Simulation summary

- In<sub>2</sub>LaPd<sub>4</sub>(101) (I4/mmm), 4.4 Å thick layer: HSE06 (remark: doubtful: it includes the strain energy of another functional's geometry) surface energy 1.05 J/m2